Compound	Symmetry	Method	Log moment slope with log volume	Hydrostatic bulk modulus [GPa]
Ag4Cu3F10	I4/mmm, No. 139	r²SCAN	0.02	90.9
La2Co3PtAs4	P-4m2, No. 115	r²SCAN	1.11	127
NiSb2O6	P42/mnm	r2SCAN+U	-0.02	199
Fe4AlGe	C2/m, No. 12	r²SCAN	0.68	151